vdW-DF-cx predicts that NbGeSb (#129) has an enthalpy of formation of -0.4 eV atom⁻¹. r2SCAN+rVV10 gives In2CuLiTe4 (#121) (element: Cu) a lowest phonon frequency among zone-center optical and cell-doubling modes (dispersion-corrected r2SCAN) of 31 1/cm. r²SCAN predicts that SrMg(TeO3)2 (Pnma) has a net spin moment of 0.0 μB per atom. r²SCAN predicts that PdCa8 (#225) has a compression modulus of 20 GPa. r²SCAN gives Ho2O6S (#15) a crystal density of 7.34 g cm⁻³ and a formation energy ΔE_cp relative to the most competing phases of -52 meV atom⁻¹. r²SCAN gives ZrRu2Si (#225) (temperature: 300) a c-axis lattice thermal conductivity at room temperature from the Boltzmann transport equation with r2SCAN of 16.15 W/mK. r²SCAN predicts that YIn5N6 (P31m) has an enthalpy of formation of -0.4 eV atom⁻¹. r²SCAN gives perovskite-type NbRbO3 (#38) an electronic dielectric permittivity ε_el (r2SCAN meta-GGA) of 4.65. r²SCAN gives SnRh (#62) a modulus of rigidity (G) of 49 GPa and a tensile modulus of 130 GPa. r2SCAN+rVV10 predicts that the (201) surface of Hg2Si3S8 (P-4) (remark: perhaps lowered by a distortion) has a surface energy γ of 0.5 J/m2. Meep, on r2SCAN predicts that Os2ReSc3Ge2B (#38) has a wire-grid polarizer extinction ratio at 365 nm of 49.9 dB and a pass-axis transmittance of the wire grid at 365 nm of 60 %. r²SCAN gives the (111) face of Rh2Ge (#225) a work function of 4.9 eV. r²SCAN gives the (001) surface of Sc4NbP5 (I4/mmm) a surface energy γ of 0.8 J/m2. PBE0 predicts that Hf3Ca2O8 (#12) has a total (electronic + ionic) dielectric constant of 14. r²SCAN gives the (111) surface of Nb5Si3 (I4/mcm) a work function of 4.1 eV. GGA-PBEsol predicts that MgMo2N3 (P63/mmc) has a crystal density of 7.37 g cm⁻³, a formation energy ΔE_cp relative to the most competing phases of 46 meV atom⁻¹ and a density of states at the Fermi level of 0.21 per eV per atom.